Simulation summary

Within r²SCAN+rVV10, a two-dimensional (2D) nanosheet of ZrTeS4 (space group P2/m, #10) (1L) is found to have an energy of cleavage of 0.3 J/m².
Within HSE06+D3, a two-dimensional (2D) nanosheet of silicon monotelluride (space group Cmc21, #36) (1L) is found to have an energy of cleavage of 0.2 J/m².